1. WTeSe on MoTeS: r2SCAN+rVV10 with HSE06 band edges conduction band step from MoTeS to WTeSe 0.773 eV
2. 1L-Mo$_{x}$W$_{1-x}$Te$_{2}$ (x = 0.75)/1L-WSSe: r2SCAN+rVV10 with HSE06 band edges conduction band step from WSSe to Mo$_{0.75}$W$_{0.25}$Te$_{2}$ -0.361 eV
3. 1L-Sb$_{2}$Te$_{3}$/1L-WS$_{2}$: r2SCAN+rVV10 with HSE06 band edges conduction band step from WS$_{2}$ to Sb$_{2}$Te$_{3}$ -0.672 eV
4. 1L-WSSe/1L-ZrSe$_{2}$: r2SCAN+rVV10 with HSE06 band edges conduction band step from ZrSe$_{2}$ to WSSe 1.54 eV
5. SiH on GeS: r2SCAN+rVV10 with HSE06 band edges conduction band step from GeS to SiH 0.457 eV
6. 1L-ZnPS$_{3}$/1L-MoSe$_{2}$: r2SCAN+rVV10 with HSE06 band edges conduction band step from MoSe$_{2}$ to ZnPS$_{3}$ 0.485 eV
7. 1L-WTe$_{2}$/1L-Mo$_{x}$W$_{1-x}$Se$_{2}$ (x = 0.25): r2SCAN+rVV10 with HSE06 band edges conduction band step from Mo$_{0.25}$W$_{0.75}$Se$_{2}$ to WTe$_{2}$ 0.00760 eV
8. GeS on HfNBr: r2SCAN+rVV10 with HSE06 band edges conduction band step from HfNBr to GeS 0.944 eV
9. 1L-YOBr/1L-BiITe: r2SCAN+rVV10 with HSE06 band edges conduction band step from BiITe to YOBr 2.45 eV
10. 1L-LaOCl/1L-ZrNI: r2SCAN+rVV10 with HSE06 band edges conduction band step from ZrNI to LaOCl 2.03 eV
11. 1L-PtSSe/1L-MoSi$_{2}$N$_{4}$: r2SCAN+rVV10 with HSE06 band edges conduction band step from MoSi$_{2}$N$_{4}$ to PtSSe -0.284 eV
12. 1L-MgI$_{2}$/1L-WSSe: r2SCAN+rVV10 with HSE06 band edges conduction band step from WSSe to MgI$_{2}$ 0.801 eV
13. 1L-SrFI/1L-GaSe: r2SCAN+rVV10 with HSE06 band edges conduction band step from GaSe to SrFI 1.56 eV
14. ScOBr on ZrSeS: r2SCAN+rVV10 with HSE06 band edges conduction band step from ZrSeS to ScOBr 1.63 eV
15. BiClTe on MoSe2: r2SCAN+rVV10 with HSE06 band edges conduction band step from MoSe$_{2}$ to BiClTe -0.601 eV
16. WTeS on WTeSe: r2SCAN+rVV10 with HSE06 band edges conduction band step from WTeSe to WTeS -0.445 eV
17. 1L-MoSTe/1L-PtSeTe: r2SCAN+rVV10 with HSE06 band edges conduction band step from PtSeTe to MoSTe 0.353 eV
18. 1L-Mg(OH)$_{2}$/1L-SnS: r2SCAN+rVV10 with HSE06 band edges conduction band step from SnS to Mg(OH)$_{2}$ 1.83 eV
19. PtTeS on WSeS: r2SCAN+rVV10 with HSE06 band edges conduction band step from WSeS to PtTeS -1.20 eV
20. 1L-MoSTe/1L-HfNBr: r2SCAN+rVV10 with HSE06 band edges conduction band step from HfNBr to MoSTe 0.808 eV
21. 1L-ZrSe$_{2}$/1L-ZrS$_{2}$: r2SCAN+rVV10 with HSE06 band edges conduction band step from ZrS$_{2}$ to ZrSe$_{2}$ 0.0824 eV
22. 1L-WSi$_{2}$N$_{4}$/1L-CdI$_{2}$: r2SCAN+rVV10 with HSE06 band edges conduction band step from CdI$_{2}$ to WSi$_{2}$N$_{4}$ 0.579 eV
23. 1L-BN/1L-ZrS$_{3}$: r2SCAN+rVV10 with HSE06 band edges conduction band step from ZrS$_{3}$ to BN 3.58 eV
24. 1L-MoSeS/1L-ZrS$_{2}$: r2SCAN+rVV10 with HSE06 band edges conduction band step from ZrS$_{2}$ to MoSeS 0.635 eV